| Crystal | Space group | Case | Theory | Remark | Result |
|---|---|---|---|---|---|
| zinc-blende GaAs | F-43m | interstitial Li, charge +1, no free-carrier scattering, 1e20 defects/cm³ | r2SCAN + T-matrix and Boltzmann transport | this method missed its lab check on dopants that give free carriers; the defect's scattering is probably a little low | defect contribution to the mean phonon scattering rate at 0.5 THz 0.0023 ns⁻¹; defect contribution to the mean phonon scattering rate at 1 THz 0.057 ns⁻¹; defect contribution to the mean phonon scattering rate at 1.5 THz 0.56 ns⁻¹; defect contribution to the mean phonon scattering rate at 2 THz 7.0 ns⁻¹; defect contribution to the mean phonon scattering rate at 3 THz 29 ns⁻¹; defect contribution to the mean phonon scattering rate at 4 THz 5.0 ns⁻¹ |
| monoclinic gallia | - | iron-for-gallium substitution (Fe_Ga), octahedral Ga site, charge +2, 3 unpaired electrons, no free-carrier scattering, 1e20 defects/cm³ | r2SCAN + T-matrix and Boltzmann transport | this method missed its lab check on dopants that give free carriers; the defect's scattering is probably a little low; leaves out scattering by the defect's spin or reorientation; the change in the bonds probably reaches beyond the atoms calculated; the longest shear waves are probably too slow | defect contribution to the mean phonon scattering rate at 1 THz 0.51 ns⁻¹ |
| magnesia | Fm-3m, no. 225 | titanium-for-magnesium substitution (Ti_Mg), 1×10²⁰ cm⁻³ of defects in the +2 charge state, neglecting phonon-carrier scattering | HSE06 (partly with r2SCAN force constants) + T-matrix and Boltzmann transport | the same calculation in r2SCAN missed its lab check on dopants that give free carriers; the defect's scattering is probably a little low | defect contribution to the mean phonon scattering rate at 2 THz 0.17 ns⁻¹; defect contribution to the mean phonon scattering rate at 3 THz 0.92 ns⁻¹; defect contribution to the mean phonon scattering rate at 4 THz 3.5 ns⁻¹; defect contribution to the mean phonon scattering rate at 6 THz 100 ns⁻¹; defect contribution to the mean phonon scattering rate at 8 THz 110 ns⁻¹; defect contribution to the mean phonon scattering rate at 12 THz 160 ns⁻¹ |
| bixbyite indium sesquioxide | Ia-3, no. 206 | V_O, 1 × 10²⁰ neutral defects per cubic centimeter | HSE06 (partly with r2SCAN force constants) + T-matrix and Boltzmann transport | the same calculation in r2SCAN missed its lab check; a lower structure may have been missed; this charge state may not be the stable one | defect contribution to the mean phonon scattering rate at 0.5 THz 0.081 ns⁻¹; defect contribution to the mean phonon scattering rate at 1 THz 1.6 ns⁻¹; defect contribution to the mean phonon scattering rate at 1.5 THz 16 ns⁻¹; defect contribution to the mean phonon scattering rate at 2 THz 130 ns⁻¹; defect contribution to the mean phonon scattering rate at 3 THz 76 ns⁻¹; defect contribution to the mean phonon scattering rate at 4 THz 60 ns⁻¹ |
| 3C-silicon carbide | F-43m, no. 216 | nickel-for-carbon substitution (Ni_C), q = +2, Ni relaxed off-site to a vacancy–interstitial-like geometry, no electron–phonon scattering, defect density 1e20 cm⁻³ | HSE06 (partly with r2SCAN force constants) + T-matrix and Boltzmann transport | the same calculation in r2SCAN missed its lab check on dopants that give free carriers; the defect's scattering is probably a little low; from a small supercell, whose images affect the defect strongly | defect contribution to the mean phonon scattering rate at 2 THz 0.97 ns⁻¹; defect contribution to the mean phonon scattering rate at 3 THz 15 ns⁻¹; defect contribution to the mean phonon scattering rate at 4 THz 230 ns⁻¹; defect contribution to the mean phonon scattering rate at 6 THz 230 ns⁻¹; defect contribution to the mean phonon scattering rate at 8 THz 170 ns⁻¹; defect contribution to the mean phonon scattering rate at 12 THz 150 ns⁻¹ |
| diamond cubic silicon | Fd-3m, no. 227 | nitrogen on a lattice site (N_Si), 1×10²⁰ cm⁻³ neutral defects, each with 1 unpaired electron and nitrogen relaxed off-center | PBEsol (partly with r2SCAN force constants) + T-matrix and Boltzmann transport | the same calculation in r2SCAN missed its lab check; leaves out scattering by the defect's spin or reorientation; from a small supercell, whose images affect the defect strongly; sensitive to a small gap between the defect's levels | defect contribution to the mean phonon scattering rate at 1 THz 0.25 ns⁻¹; defect contribution to the mean phonon scattering rate at 1.5 THz 1.5 ns⁻¹; defect contribution to the mean phonon scattering rate at 2 THz 6.1 ns⁻¹; defect contribution to the mean phonon scattering rate at 3 THz 86 ns⁻¹; defect contribution to the mean phonon scattering rate at 4 THz 100 ns⁻¹; defect contribution to the mean phonon scattering rate at 6 THz 120 ns⁻¹ |
| β-silicon nitride | - | lanthanum-for-silicon substitution (La_Si), q = -1, La relaxed off-site to a vacancy–interstitial-like geometry, no electron–phonon scattering, defect density 1e20 cm⁻³ | HSE06 (partly with r2SCAN force constants) + T-matrix and Boltzmann transport | the same calculation in r2SCAN missed its lab check on dopants that give free carriers; the defect's scattering is probably a little low; this method makes the pure crystal's conductivity far too high | defect contribution to the mean phonon scattering rate at 2 THz 15 ns⁻¹; defect contribution to the mean phonon scattering rate at 3 THz 120 ns⁻¹; defect contribution to the mean phonon scattering rate at 4 THz 63 ns⁻¹; defect contribution to the mean phonon scattering rate at 6 THz 180 ns⁻¹; defect contribution to the mean phonon scattering rate at 8 THz 240 ns⁻¹; defect contribution to the mean phonon scattering rate at 12 THz 200 ns⁻¹ |
| zinc blende boron arsenide | - | oxygen-for-arsenic substitution (O_As), q = +1, O relaxed off-site, no electron–phonon scattering, defect density 1e20 cm⁻³ | r2SCAN + T-matrix and Boltzmann transport | this method missed its lab check on dopants that give free carriers | defect contribution to the mean phonon scattering rate at 1.5 THz 1.3 ns⁻¹; defect contribution to the mean phonon scattering rate at 2 THz 4.1 ns⁻¹; defect contribution to the mean phonon scattering rate at 3 THz 23 ns⁻¹; defect contribution to the mean phonon scattering rate at 4 THz 87 ns⁻¹; defect contribution to the mean phonon scattering rate at 6 THz 99 ns⁻¹; defect contribution to the mean phonon scattering rate at 8 THz 100 ns⁻¹ |
| rutile stannic oxide | - | interstitial hydrogen atom (H_i), 1×10²⁰ cm⁻³ of defects in the +1 charge state, neglecting phonon-carrier scattering | PBEsol (partly with r2SCAN force constants) + T-matrix and Boltzmann transport | the same calculation in r2SCAN missed its lab check on dopants that give free carriers; the defect's scattering is probably a little low | defect contribution to the mean phonon scattering rate at 1.5 THz 0.40 ns⁻¹; defect contribution to the mean phonon scattering rate at 2 THz 1.7 ns⁻¹; defect contribution to the mean phonon scattering rate at 3 THz 20 ns⁻¹; defect contribution to the mean phonon scattering rate at 4 THz 25 ns⁻¹; defect contribution to the mean phonon scattering rate at 6 THz 34 ns⁻¹; defect contribution to the mean phonon scattering rate at 8 THz 38 ns⁻¹ |
| zinc blende indium(III) phosphide | - | interstitial aluminum atom (Al_i), 1×10²⁰ cm⁻³ of defects in the +3 charge state, neglecting phonon-carrier scattering | r2SCAN + T-matrix and Boltzmann transport | this method missed its lab check on dopants that give free carriers; the defect's scattering is probably a little low | defect contribution to the mean phonon scattering rate at 0.5 THz 0.014 ns⁻¹; defect contribution to the mean phonon scattering rate at 1 THz 0.88 ns⁻¹; defect contribution to the mean phonon scattering rate at 1.5 THz 35 ns⁻¹; defect contribution to the mean phonon scattering rate at 2 THz 83 ns⁻¹; defect contribution to the mean phonon scattering rate at 3 THz 60 ns⁻¹ |
| wurtzite zinc(II) oxide | P63mc, no. 186 | beryllium-for-zinc substitution (Be_Zn), 1 × 10²⁰ neutral defects per cubic centimeter | PBEsol (partly with r2SCAN force constants) + T-matrix and Boltzmann transport | the same calculation in r2SCAN missed its lab check; the longest shear waves are probably too slow | defect contribution to the mean phonon scattering rate at 0.5 THz 0.046 ns⁻¹; defect contribution to the mean phonon scattering rate at 1 THz 0.53 ns⁻¹ |
| alpha-aluminium oxide | - | potassium-for-aluminum substitution (K_Al), q = -2, K relaxed off-site, no electron–phonon scattering, defect density 1e20 cm⁻³ | HSE06 (partly with r2SCAN force constants) + T-matrix and Boltzmann transport | the same calculation in r2SCAN missed its lab check on dopants that give free carriers; the defect's scattering is probably a little low | defect contribution to the mean phonon scattering rate at 2 THz 1.2 ns⁻¹; defect contribution to the mean phonon scattering rate at 3 THz 6.9 ns⁻¹; defect contribution to the mean phonon scattering rate at 4 THz 53 ns⁻¹; defect contribution to the mean phonon scattering rate at 6 THz 190 ns⁻¹; defect contribution to the mean phonon scattering rate at 8 THz 180 ns⁻¹; defect contribution to the mean phonon scattering rate at 12 THz 240 ns⁻¹ |
| indium gallium zinc oxide | R3m, no. 160 | niobium-for-gallium substitution (Nb_Ga), ordered model, q = +2, n_def = 1×10²⁰ cm⁻³, without phonon-carrier scattering | PBEsol (partly with r2SCAN force constants) + T-matrix and Boltzmann transport | the same calculation in r2SCAN missed its lab check on dopants that give free carriers; the defect's scattering is probably a little low; the real, disordered material conducts heat much less well | defect contribution to the mean phonon scattering rate at 0.5 THz 0.014 ns⁻¹; defect contribution to the mean phonon scattering rate at 1 THz 0.21 ns⁻¹; defect contribution to the mean phonon scattering rate at 1.5 THz 1.1 ns⁻¹; defect contribution to the mean phonon scattering rate at 2 THz 4.6 ns⁻¹; defect contribution to the mean phonon scattering rate at 3 THz 38 ns⁻¹; defect contribution to the mean phonon scattering rate at 4 THz 64 ns⁻¹ |
| C | Fd-3m | Ce on C's site, neutral, 1e20 defects/cm³ | PBEsol (partly with r2SCAN force constants) + T-matrix and Boltzmann transport | the same calculation in r2SCAN missed its lab check; from a small supercell, whose images affect the defect strongly | defect contribution to the mean phonon scattering rate at 4 THz 300 ns⁻¹; defect contribution to the mean phonon scattering rate at 6 THz 30 ns⁻¹; defect contribution to the mean phonon scattering rate at 8 THz 35 ns⁻¹; defect contribution to the mean phonon scattering rate at 12 THz 78 ns⁻¹; defect contribution to the mean phonon scattering rate at 16 THz 160 ns⁻¹; defect contribution to the mean phonon scattering rate at 24 THz 150 ns⁻¹ |
| cubic aluminum arsenide | - | fluorine-for-arsenic substitution (F_As), neutral, off-site F, vacancy–interstitial-like, defect concentration 1×10²⁰ cm⁻³ | r2SCAN + T-matrix and Boltzmann transport | this method missed its lab check | defect contribution to the mean phonon scattering rate at 0.5 THz 0.056 ns⁻¹; defect contribution to the mean phonon scattering rate at 1 THz 1.0 ns⁻¹; defect contribution to the mean phonon scattering rate at 1.5 THz 7.2 ns⁻¹; defect contribution to the mean phonon scattering rate at 2 THz 42 ns⁻¹; defect contribution to the mean phonon scattering rate at 3 THz 74 ns⁻¹; defect contribution to the mean phonon scattering rate at 4 THz 96 ns⁻¹ |
| diamond-cubic germanium | Fd-3m, no. 227 | interstitial boron atom (B_i), 1×10²⁰ cm⁻³ of defects in the +1 charge state, neglecting phonon-carrier scattering | PBEsol (partly with r2SCAN force constants) + T-matrix and Boltzmann transport | the same calculation in r2SCAN missed its lab check on dopants that give free carriers; from a small supercell, whose images affect the defect strongly; the host's gap nearly or wholly closes in this functional; the force constants are rough | defect contribution to the mean phonon scattering rate at 0.5 THz 0.0095 ns⁻¹; defect contribution to the mean phonon scattering rate at 1 THz 0.30 ns⁻¹; defect contribution to the mean phonon scattering rate at 1.5 THz 7.3 ns⁻¹; defect contribution to the mean phonon scattering rate at 2 THz 45 ns⁻¹; defect contribution to the mean phonon scattering rate at 3 THz 100 ns⁻¹; defect contribution to the mean phonon scattering rate at 4 THz 49 ns⁻¹ |
| 2H-aluminum nitride | - | boron-for-nitrogen substitution (B_N), q = +4, B relaxed off-site to a vacancy–interstitial-like geometry, no electron–phonon scattering, defect density 1e20 cm⁻³ | HSE06 (partly with r2SCAN force constants) + T-matrix and Boltzmann transport | the same calculation in r2SCAN missed its lab check on dopants that give free carriers; the defect's scattering is probably a little low | defect contribution to the mean phonon scattering rate at 2 THz 1.4 ns⁻¹; defect contribution to the mean phonon scattering rate at 3 THz 7.9 ns⁻¹; defect contribution to the mean phonon scattering rate at 4 THz 47 ns⁻¹; defect contribution to the mean phonon scattering rate at 6 THz 220 ns⁻¹; defect contribution to the mean phonon scattering rate at 8 THz 260 ns⁻¹; defect contribution to the mean phonon scattering rate at 12 THz 270 ns⁻¹ |